First-principles data

crystal & symmetry & case & theory & remark & electron effective mass [m_0] & experiment \\
\hline
lead sulfide (PbS) & #160 & - & r2SCAN & - & 0.91 & PbS (halite, Fm-3m): electron mass 0.16 m_e \\
paraelectric barium aluminate & - & +2.4% uniaxial strain along [0001], other dimensions held & AK13 & - & 1.82 & - \\
C$_6$H$_8$F$_4$Hg$_2$N$_2$ & #2 & - & rVV10 & doubtful: two programs disagree under rVV10 & 1.40 & - \\
Al2 S2 Se3 & #8 & - & LDA & - & 0.68 & - \\
scandium oxyiodide (ScOI) & #12 & -3% biaxial strain in the (100) plane, other dimensions held & r2SCAN+D3(BJ) & - & 1.49 & - \\
I4 In1 O12 Rb1 & #5 & +1% biaxial strain in the (001) plane, other dimensions held & r2SCAN & - & 1.62 & - \\
germanium tetrafluoride (GeF$_4$) & #15 & +3% biaxial strain in the (010) plane & rVV10 & - & 0.73 & - \\
Ba5 N4 & #64 & - & r2SCAN & - & 0.68 & - \\
Re1 Ta1 Te4 & #51 & - & r2SCAN+rVV10 & - & 1.41 & - \\
H8 N2 S2 Sn4 & #15 & - & r2SCAN+rVV10+SOC & - & 0.67 & - \\
C14H18Br2At2N2 & P-1 & at 4.5 GPa & PBEsol & - & 3.27 & - \\
C$_{14}$H$_{14}$N$_4$O$_6$ & #2 & -1.2% uniaxial strain along [010] & rVV10 & - & 4.03 & - \\
CdB2O3F2 & P31m & - & r2SCAN+rVV10 & - & 0.54 & - \\
Mg4 O7 Zn3 & #160 & -1.5% biaxial strain in the (11-20) plane & r2SCAN & - & 0.38 & - \\
Zr2PdS6 & P-1 & on the lattice of Ti2PdS6 & r2SCAN+D3(BJ) & - & 0.55 & - \\
Pb4 Se4 Te1 Zn1 & #8 & on the lattice of Pb4SnSe4Te & PBEsol & - & 0.26 & - \\
ordered CdS$_{0.75}$Se$_{0.25}$ & #6 & +1.5% shear strain between [100] and [001] & HSE06 & - & 0.15 & - \\
NaTaO3 & Cmcm & - & r2SCAN & doubtful & 0.48 & - \\
Au1 O7 Sc1 V2 & #5 & - & PBEsol & doubtful: two programs disagree under PBEsol & 2.59 & - \\
t-lanthanum vanadate & - & -2% uniaxial strain along [100] & PBEsol & - & 1.17 & - \\
gallium(III) telluride (Ga$_2$Te$_3$) & #109 & on the lattice of Al2Te3 & HSE06 & - & 0.34 & unstrained Ga2Te3 (α, cubic, F-43m): electron mass 0.39 m_e \\
ordered PbS$_{0.625}$Se$_{0.125}$Te$_{0.25}$ & #10 & - & r2SCAN & doubtful & 0.17 & - \\
Li3BiSe4 & I-42m & - & r2SCAN+D3(BJ) & doubtful & 0.56 & - \\
Be1 S4 Zn3 & #215 & - & GLLB-SC & - & 0.25 & - \\
orthorhombic cadmium diphosphide & - & at 2 GPa & r2SCAN & - & 0.49 & - \\
Kr & Im-3m & at 2 GPa & TASK & - & 0.44 & Kr (solid, Fm-3m) at ambient pressure: electron mass 0.5 m_e (from Wannier series of methyl iodide impurity, impurity absorption spectra) \\
C$_6$H$_9$N$_3$S$_2$ & #4 & +1.2% biaxial strain in the (001) plane & r2SCAN-L & - & 2.78 & - \\
C$_{22}$H$_{12}$S$_4$ & #2 & at 3 GPa & MS0 & - & 2.94 & - \\
C$_2$H$_7$N$_3$S$_2$ & #2 & at 2 GPa & HSE06+D3(BJ) & - & 1.47 & - \\
AlGeTaO6 & P42nm & - & r2SCAN & - & 0.75 & - \\
C$_7$H$_6$IN$_3$O$_4$S$_2$ & #1 & - & LDA & doubtful & 4.58 & - \\
CN & Pnnm & at 8 GPa & rSCAN & doubtful: the k-points may have missed a band edge, or a crossing of bands & 0.95 & - \\